Simulation summary

an N vacancy near the interface of Si3N4 on the polar faces of Al0.25Ga0.75N (2.3 Å into the amorphous Si3N4 from interface 2, the N face, (000-1), of Al0.25Ga0.75N against Si3N4, at a site bonded to 3 Si) was studied in TASK (remark: one site in one model; a metastable level in HSE06; the glass itself may hold the carrier; a nearby site is lower; a lower state of another sort isn't counted; the defect moves or rebonds away from this site; the same calculation in HSE06 missed its lab check), where its energy of the +1/0 transition level relative to the valence-band edge of Al0.25Ga0.75N equals 2.74 eV. Within r²SCAN, oxygen vacancy near the interface of (0001)-oriented Al0.25Ga0.75N with Al2O3 (3.0 Å into the amorphous Al2O3 from interface 1, the Ga face, (0001), of Al0.25Ga0.75N against Al2O3, at a site bonded to 4 Al) (remark: one site in one model; a lower structure may be missing; the same calculation in HSE06 missed its lab check) is found to have an energy of the +2/+1 transition level relative to the valence-band edge of Al0.25Ga0.75N of 2.60 eV.